Calculated properties

Q: What does r²SCAN give for MgH2Se2O8 [P21/c]?
A: The rms vibrational amplitude of Mg in the a direction at 298 K is 0.096 Å, the root-mean-square displacement of magnesium atoms along b at 298 K is 0.096 Å, the rms vibrational amplitude of magnesium in the c direction at 298 K is 0.110 Å, the rms vibrational amplitude of H in the a direction at 298 K is 0.208 Å, the root-mean-square displacement of hydrogen atoms along b at 298 K is 0.151 Å and the rms vibrational amplitude of hydrogen in the c direction at 298 K is 0.183 Å.